## LiBiO2(OH)2 (space group C2/c)
r2SCAN+rVV10 results
volume: 10 Å^3/atom

## Ta₃CN₂ (space group #189)
r²SCAN results
volume: 11 Å^3/atom

## CuSb (space group #11)
r²SCAN results
volume: 21 Å^3/atom

## BaLuAgTe3 (space group Cmcm)
r2SCAN+rVV10 results
volume: 31 Å^3/atom